Computed values

asymmetric 27.8° grain boundary (2 -8 7)/(-10 4 1) (Σ13) in fcc Al by r2SCAN meta-GGA -> interfacial excess volume per unit area 0.32 angstrom